First-principles data

DFT (r2SCAN) gives a neutral yttrium monovacancy (15-fold site) in Y5AgZn2 (space group Fmmm) (32 atoms per supercell) a density of electronic states g(E) within roughly 0.4 eV on either side of the Fermi level of 1.089 states/eV per atom.